DFT results

compound	symmetry	functional	largest atomic magnetic moment [μB]	J_s [T]	energy of the lowest non-ferromagnetic order relative to the ferromagnetic state [meV per magnetic atom]
VKO2	I-42d, No. 122	r²SCAN+U	1.48	0.37	12